Computed values

DFT (PBEsol) predicts that Al3BN4 (P-43m) (at p = 1.5 GPa) (remark: without LO-TO splitting) has a highest zone-center phonon of 762 cm⁻¹. DFT (r2SCAN) predicts that Fr2CdTe2 (Ibam) (remark: without LO-TO splitting) has a highest zone-center phonon of 149 cm⁻¹. r2SCAN+D3(BJ) predicts that 1T-TiTe2 (P-3m1) (+4.5% shear strain between [1-100] and [11-20]) (remark: without LO-TO splitting) has a highest zone-center phonon of 275 cm⁻¹. r2SCAN+D3(BJ) gives VSn2S6 (R-3) (remark: without LO-TO splitting) a highest zone-center phonon of 325 cm⁻¹.